{"compound": "Al4Au3Si2Y2", "space_group": "Cmmm", "method": "r2SCAN", "V/N [A^3/atom]": 19}
{"compound": "BaCaPd", "space_group": "P21/m", "method": "r2SCAN", "V/N [A^3/atom]": 34}